Compound & Symmetry & experiment & Method & Calculated min. direct gap [eV] \\
\hline
GeO$_2$ & Pbca, #61 & GeO2 (rutile, P42/mnm): band gap 4.68 eV & HSE06 & 4.184 \\